With DFT-r2SCAN, we obtain for amorphous InGaZnO4 containing an H_i defect (charge -1, with H bonded to Zn at 1.58 Å, Zn at 1.74 Å, and 2.48 Å from the nearest O) (remark: a learned potential made the glass; this method's wavenumbers just missed their lab check) a highest harmonic vibrational frequency of H of 1821 cm⁻¹ and a q_Bader(H) of -0.41 e.